Simulation summary

We ran PBEsol on Si: silicon with 2 C and 1 F added, structure cbd2f6 and found that its E_rel (start = 0) is -0.53 eV.